DFT results

Hf₂TaNbV₈ (R3m, No. 160) | PET-MAD-S 1.6 (machine-learned potential) | bulk modulus K 131 GPa
Pt₃S₂Se₄(0 1 0) (C2/m, No. 12), thickness t = 22.2 Å | DFT (PBEsol) | avg. NN distance r_NN 2.419 Å | geometric slab thickness excluding atomic radii 20.48 Å | shortest interatomic contact 2.313 Å
Hf5CN4 (I4/m) | DFT (PBE) | electronic density of states near the Fermi level (within about 0.4 eV) 0.278 states/eV per atom
SrCd, (110) film, about 11 Å thick, with Ca for the outermost Sr | DFT (PBEsol) | avg. NN distance r_NN 3.246 Å | geometric thickness (center to center of the outermost atoms) 8.160 Å | distance from a substituted site to the nearest host atom in the film 3.191 Å
V2RuIrO8 (P2/m) | PET-OMat-S (machine-learned potential) (remark: doubtful: it relaxed to a cell whose proportions differ from the given one's by over 8%) | G_Hill 96.71 GPa | modulus of elasticity (Hill average) 253.2 GPa | highest Γ-point phonon frequency of the simulation cell 679.0 cm^-1 | energy of mixing ΔE_mix (reference states: Ru₃IrO₈ and V₃IrO₈, both in space group P2/m) 40.78 meV atom⁻¹
In₃GaSb₂P₂ (Cmm2, No. 35) | r2SCAN meta-GGA | mean atomic volume 28.7 A^3/atom
MgGeN₂ (R3m, No. 160) | DFT (PBEsol) | lowest q = 0 optical phonon frequency ν_opt (minus sign if imaginary) 150.9 cm^-1
Mo₃Al₅ (Pmmm, No. 47), substitutional Nb impurity at the Mo site (Nb_{Mo}) (next to 8 Al and 4 Mo), 16.7% Nb doping | DFT (PBE) | electronic density of states near the Fermi level (within about 0.4 eV) 0.619 states/eV per atom